Computed values

| crystal | space group | case | method | remark | result | measured |
|---|---|---|---|---|---|---|
| Ni-Pt compound NiPt | R-3m, #166 | (10-10) slab, 3.9 Å film | PBE | - | γ_surf 1.87 J/m2 | - |
| HfTiN2 (hafnium titanium nitride) | P4/mmm, #123 | (1 1 0) slab, 8.8 Å film | PET-MAD-S 1.6 (machine-learned potential) | - | γ_surf 1.33 J/m2 | - |
| GaCr2C MAX phase | - | (10-10) slab, 9.8 Å film | MACE-MPA-0 (machine-learned potential) | - | γ_surf 2.42 J/m2 | - |
| NaAu2CdGe2 (sodium gold cadmium germanide) | Imm2, #44 | (1 0 0) slab, 6.4 Å film | PBEsol | doubtful | density of states within about 0.2 eV of the Fermi energy 0.274 states/eV per atom | - |
| Ga3PAs2 | Pmn21, #31 | (1 0 0) slab, 7.9 Å film | PET-MAD-S 1.6+D3(BJ) (machine-learned potential) | - | γ_surf 0.88 J/m2 | - |
| InTe | P63/mmc | sheet, 3 layers | r²SCAN+rVV10 | - | E_vac − E_CBM 4.09 eV | - |
| YSc2N3 (yttrium scandium nitride) | - | (110)-oriented slab, about 9 Å thick ({100} on the underlying cubic axes), with Al for the outermost Y | r²SCAN+D3(BJ)-ATM | - | IP 4.10 eV | - |
| Ru3Pt | P-6m2 | Ag substituting for Ru (site 3 of 4), under -1% of biaxial strain in the (0001) plane, 16.7% Ag | PBE | - | density of states within about 0.4 eV of the Fermi energy 1.061 states/eV per atom | - |
| Sb2S3 | R-3m, #166 | two-dimensional (2D) nanosheet, 3 layers | LDA | - | E_vac − E_CBM 5.48 eV | - |
| MoGe2 | - | (001) film, about 12 Å thick, with Si for the outermost Ge | PBE | - | average distance from each atom to its closest neighbor 2.608 angstrom; geometric thickness (center to center of the outermost atoms) 10.61 angstrom; nearest-neighbour distance from a substitution site to the rest of the slab 2.527 angstrom | - |
| PtNi2CoHf2Si4 | Cm, #8 | - | PBEsol | - | magnetic moment per atom 0.04 Bohr magnetons per atom | - |
| Y-Co-Ni compound YCo3Ni2 | Cmmm, #65 | - | MACE-MPA-0 (machine-learned potential) | - | ΔH_f -0.15 eV per atom | - |
| Ni-Cu compound Ni2Cu3 | Immm, #71 | - | PBEsol | - | cell volume per atom 11.0 Å^3/atom | - |
| Ge2SSe | P21/m, #11 | two-dimensional (2D) nanosheet, 1 layer | rev-vdW-DF2 | - | ΔH_f -0.19 eV per atom | - |
| Y3In3GaAlN8 | C222 | - | PBEsol | - | avg. distance from Ga to its 6 NNs 2.299 angstrom | - |
| GaB3Sb2P2 | Cmm2, #35 | - | MACE-MPA-0 (machine-learned potential) | doubtful: it relaxed to a cell whose proportions differ from the given one's by over 8% | longitudinal sound velocity v_l (polycrystalline) 5.506 km/s; transverse acoustic velocity v_T in polycrystalline form 2.712 km/s; θ_D^el 354.2 K | - |
| In2Cu2S3Se | C2, #5 | chlorine at the sulfur position (site 1 of 2), 1 in 12 | PBEsol | - | cell length a 12.58 angstrom; lattice constant b 5.576 angstrom; unit-cell parameter c 5.580 angstrom; ⟨d⟩ from the doped site to its 4 NNs 2.688 angstrom; volume change per atom 1.992 % | - |
| TiNiSi4 | R-3m | (11-20) surface, 7.3 Å film | LDA | doubtful: it includes the strain energy of another functional's geometry | γ_surf 1.71 J/m2 | - |
| LiAlNi4Se8 (lithium aluminum nickel selenide) | I-4m2, #119 | neutral selenium monovacancy (next to 1 Al and 3 Ni), 28-atom cell, from the pure elements | r2SCAN | - | defect formation energy 1.54 eV | - |
| 4H-SiC | - | (10-10) slab, 5.4 Å film, hydrogen-capped | r2SCAN | - | calculated VBM–CBM gap 3.57 eV | bulk SiC (4H, P63mc): band gap 3.23 eV (300 K) |
| HfSTe | P3m1, #156 | arsenic at the tellurium position, 1 in 9 | optB88-vdW | - | density of states within about 0.4 eV of the Fermi energy 0.187 states/eV per atom | - |
| Ta-Ir-Co compound TaIrCo2 | P4/mmm, #123 | - | PBEsol | - | cell length a 3.720 angstrom; unit-cell parameter c 3.667 angstrom | - |
| NaSnN (sodium tin nitride) | P63mc, #186 | antimony at the tin position, 25% Sb | PBE+D3 | doubtful | total spin moment m_s of the cell 0.162 Bohr magnetons; maximum spin magnetic moment on a single atom 0.029 Bohr magnetons | - |
| LaY | R3m | neutral La vacancy (site 2 of 3), 24-atom cell | r2SCAN | - | density of states within about 0.4 eV of the Fermi energy 1.516 states/eV per atom | - |